Simulation summary

F10 Ni1 Pd1 [P-1, no. 2] by r²SCAN+D3(BJ) (remark: doubtful: it includes the strain energy of another functional's geometry) => mixing enthalpy with respect to C2/c PdF5 and C2/c NiF5 -9.691 meV/atom